DFT results

[r2SCAN+rVV10] AgGe2TeSe2 [#36]: plasma frequency ω_p = 1.90 eV, rms electron group velocity at E_F = 3.04 ×10⁵ m/s, ρ_0 × λ = 47.3 ×10⁻¹⁶ Ω m², minimum plasma frequency = 0.84 eV, largest principal plasma frequency = 2.87 eV, electrical resistivity times electron mean free path (ρ·λ) for transport along the best axis = 23.3 ×10⁻¹⁶ Ω m²
[r2SCAN+rVV10] Ac4Ir2S [#166]: reflectivity at 450 nm = 38 %, reflectivity at 550 nm = 27 %, reflectivity at 633 nm = 47 %, reflectivity at 650 nm = 49 %
[r2SCAN+U] Ba7CuFe6F34 [#12]: net spin moment = 0.19 μB/atom
[r2SCAN] Ca2Ge3O8 [C2/m]: B_0 = 148 GPa
[HSE06] CeB4O6(OH)2Cl [#9]: maximum absolute local magnetic moment on Ce (atomic-sphere integration) = 0.95 μB
[HSE06] LiUGeO5 [#15]: calculated smallest direct gap = 3.93 eV
[r2SCAN+rVV10 shifted to the HSE06 gap] Cs2FeSe2 [#72]: calculated absorption edge offset above E_g = 0.10 eV, direct absorption edge (α = 10 μm⁻¹) = 2.75 eV, direct absorption coefficient at 589 nm = 0.00 per μm, maximum theoretical PV efficiency for a 0.5-micrometer-thick absorber (direct absorption only) = 7.9 %
[r2SCAN] CoZnGa [#47]: average QTAIM charge of Co = -0.36 e, average QTAIM charge of Zn = 0.18 e, average QTAIM charge of Ga = 0.18 e
[r2SCAN] SrIr3Ga2 [#191]: shear modulus μ = 82.9 GPa, elastic modulus = 213 GPa, lateral contraction ratio ν = 0.29, mass density = 12.6 g/cm^3, inverse volume compressibility = 164 GPa, Ranganathan–Ostoja-Starzewski anisotropy index = 0.04
[r2SCAN with spin–orbit coupling] K2SeBr2F4 [#139]: magnitude of the valence-band spin splitting = 0.00 meV, VB spin-splitting coefficient α = 0.00 eV Å, conduction-band spin splitting = 0.00 meV, spin-splitting parameter α of the conduction band = 0.00 eV Å
[HSE06] Ba2Zn2SbAsF2 [#99]: calculated smallest direct gap = 0.52 eV, calculated band gap with SOC = 0.33 eV, calculated smallest same-k valence-to-conduction gap with SOC = 0.33 eV
[r2SCAN] Ba21Si2O5 [#227]: net spin moment = 0.00 μB/atom
[r2SCAN] TaNb6V [Cmmm]: enthalpy of formation = 0.02 eV atom⁻¹
[r2SCAN] SrCa2Ga2Al2 [R-3m]: reflectivity at 450 nm = 56 %, reflectivity at 550 nm = 63 %, reflectivity at 633 nm = 61 %, reflectivity at 650 nm = 59 %
[r2SCAN+rVV10] Mn2PS6 [#162]: electric field gradient V_zz at S = 7.32 ×10²¹ V/m², (V_xx − V_yy)/V_zz at the S site = 0.59, S quadrupolar coupling magnitude = 12.3 MHz, highest S NQR frequency = 6.50 MHz
[r2SCAN] Rh2TaIn [#139]: electronic DOS at the Fermi energy = 0.42 per eV per atom
[r2SCAN] Y3Al4Si6 [#164]: wavelength of the reflectance dip = 580 nm, R at the reflectance dip = 47 %
[r2SCAN] CaIr4P3 [#123]: reflectivity at 450 nm = 52 %, reflectivity at 550 nm = 50 %, reflectivity at 633 nm = 51 %, reflectivity at 650 nm = 51 %
[r2SCAN] Ga3SiCN3 [Pm]: C11 = 451 GPa, C12 = 82.2 GPa, C13 = 88.1 GPa, C22 = 402 GPa, C23 = 125 GPa, C33 = 398 GPa
[HSE06] Hg2Ge2As3P [#5]: calculated band gap E_g = 0.00 eV
[r2SCAN] SrCO3 [C2/m]: hole effective mass along the b axis = 1.8 m_e, m_h* along [101] = 2.0 m_e, hole mass 12° off [10−1] = 26 m_e
[r2SCAN] Ni3P2 [#12]: absorptive part of the interband relative permittivity at 0.5 eV = 44, absorptive part of the interband relative permittivity at 0.75 eV = 39, absorptive part of the interband relative permittivity at 1 eV = 34, absorptive part of the interband relative permittivity at 1.25 eV = 30, absorptive part of the interband relative permittivity at 1.5 eV = 21, absorptive part of the interband relative permittivity at 2 eV = 14
[r2SCAN] monoclinic double perovskite Sr2HoSbO6: electric field gradient V_zz at Sr = -4.61 ×10²¹ V/m², (V_xx − V_yy)/V_zz at the Sr site = 0.47, Sr quadrupolar coupling magnitude = 34.0 MHz, highest Sr NQR frequency = 5.56 MHz, electric field gradient V_zz at Sb = 0.78 ×10²¹ V/m², (V_xx − V_yy)/V_zz at the Sb site = 0.87
[r2SCAN] CaMg3Cu [#65]: enthalpy of formation = -0.10 eV atom⁻¹
[r2SCAN] Y2Ir2Si [#15]: real permittivity ε′ at 633 nm = 0.41, imaginary part of the dielectric constant at a wavelength of 633 nm = 15
[r2SCAN] Tl2Cu3AcF12 [#166]: modulus of the Cu atomic spin moment with SO coupling = 0.94 μB, net μ_spin (SOC) = 3.99 μB per formula unit
[r2SCAN+rVV10] SrLaO2At [#11]: La 5d PDOS per atom integrated over occupied states = 1.3, centre of gravity of the occupied La 5d states with respect to the top of the valence band = -1.61 eV, La 4f PDOS per atom integrated over occupied states = 0.2, centre of gravity of the occupied La 4f states with respect to the top of the valence band = -0.80 eV, O 2p PDOS per atom integrated over occupied states = 4.9, centre of gravity of the occupied O 2p states with respect to the top of the valence band = -1.02 eV
[r2SCAN+rVV10] Cu2HgSnTe2Se2 [#5]: Cu 3d PDOS per atom integrated over occupied states = 9.8, occupied Cu 3d band center relative to the Fermi level = -2.27 eV, Hg 5d PDOS per atom integrated over occupied states = 10, occupied Hg 5d band center relative to the Fermi level = -7.38 eV, Sn 5s PDOS per atom integrated over occupied states = 1.4, occupied Sn 5s band center relative to the Fermi level = -8.35 eV
[r2SCAN] Ti2NbZn6 [#191]: B_0 = 125 GPa
[r2SCAN] ThAu2In [Fm-3m]: real permittivity ε′ at 633 nm = -9.2, imaginary part of the dielectric constant at a wavelength of 633 nm = 7.8
[r2SCAN] Sc3TiAl4 [#123]: volume-specific absorption cross-section σ_abs/V of a small sphere in H₂O (400–700 nm) = 14 μm²/μm³, volume-specific absorption cross-section σ_abs/V of a small sphere in H₂O (700–1350 nm) = 3.5 μm²/μm³
[r2SCAN with spin–orbit coupling] Fe2IrSi [#216]: total spin magnetisation (μ₀M_spin) = 1.25 T